In4PtMg (space group Cmcm) | r2SCAN meta-GGA | reflectance (450 nm): 73 % | reflectance (550 nm): 73 % | reflectance (633 nm): 71 % | reflectance (650 nm): 71 %
Ru2YGe3 (space group Cmcm) | r2SCAN meta-GGA | reflectance (450 nm): 45 % | reflectance (550 nm): 45 % | reflectance (633 nm): 46 % | reflectance (650 nm): 47 %